α-cristobalite SiO2(101) with 4.9 single silanols per nm², band of the Ru-O stretch of OH bonded to Ru (one mode per cell) at the reacting site after the step O-Ru(C5H5)* + H2O → O-Ru(OH)* + CpH (earlier: RuCp2 binds at O-H and loses Cp as CpH), 1.6 nm² cell by PBEsol (remark: the product may have lower forms) => mean length of the stretching bonds 1.919 Å